hexagonal SiC [P6₃mc, no. 186], (4,2) single Shockley-type stacking fault on (0001), 6H stacking, Zhdanov sequence taken in the direction of the Si face, hole density of 2×10²⁰ /cm³ in the valence band by PBEsol on r2SCAN geometries (remark: not checked against measurements) => fault energy per unit area 2.9 mJ/m²
PO* + * → O* + P* on Al-terminated Al₃Ta(110), with * a surface site by rev-vdW-DF2 (remark: the saddle is mainly another motion than the bond's breaking) => length of the breaking O-P bond in the transition state 1.71 angstrom, imaginary frequency of the transition state (magnitude, rigid slab) 44 cm-1, net Bader charge of the adsorbate at the transition state -1.87 e, change in forward activation energy on including zero-point energy -0.02 eV
hexafluorobutadiene adsorbed on Si(100)-(2×1), with one NH2 and one H on each dimer, and every NH2 on the same side of the row, coverage 0.85 per nm², intact by HSE06-D3//r2SCAN+rVV10 (remark: not checked against measurements; at best metastable, as a reacted form is lower in r2SCAN+rVV10) => energy of adsorption, negative when adsorption is favorable -0.39 eV
formation of Ni(CO)₃* and CO* from Ni(CO)₄* on the Ni/Si-terminated (111) facet of NiSi already carrying 2.6 Si adatoms per nm², in-plane cell area 1.16 nm² by rev-vdW-DF2 (remark: this method missed its lab check on clean surfaces' barriers; only an estimate, as no saddle converged) => activation energy from the adsorbed reactant 0.70 eV, Ea,app (from the gas-phase reactant) 0.31 eV